Calculated properties

amorphous C96H54 (a-C:H, [H] = 36 at.%), one Xe atom, bottleneck of a single cell, C17 ring, center 1.47 Å from nearest unperturbed host atom, min. contact Xe–H 2.27 Å | r2SCAN on r2SCAN+rVV10 geometries (remark: not checked against measurements; the glass is a bond-switching model) | permeation barrier (highest point on the lowest-barrier path through the glass, relative to the free gas): 4.98 eV | diffusion energy barrier ΔE_diff (top of the easiest pathway through the glass, with the lowest-energy site as zero): 4.02 eV
hydroxylated monoclinic HfO2(-111) with 2.3 terminal and 2.3 bridging OH/nm², reaction O-H* + SiMe2(NMe2)2 → O-SiMe2(NMe2)* + HNMe2 (first ligand exchange), surface supercell of 1.31 nm² | ωB97M-V//r2SCAN+rVV10 (remark: r2SCAN+rVV10 missed its lab check on barriers; a higher saddle may lie on the way; a lower path may exist; the barrier may be largely the molecule's release from another site) | activation energy from the adsorbed state: 1.09 eV | ETS − E(separated reactants): -0.40 eV | overall kinetic barrier for reaction and desorption (largest cumulative climb between any state and a later one): 1.09 eV
the gas-phase dissociative electron attachment e⁻ + GeFCl3 → GeFCl2⁻ + Cl | PBE0-D3(BJ)//ωB97X-D3(BJ) (remark: not checked against measurements) | thermochemical reaction threshold ΔE(0 K): 0.07 eV
the gas-phase dissociative ionization e⁻ + Se(OH)(OEt) → Se(OH)⁺ + OEt + 2 e⁻ | ωB97M-V//ωB97X-D3(BJ) (remark: not checked against measurements; a structure keeps a stray imaginary mode) | thermochemical reaction threshold ΔE(0 K): 11.48 eV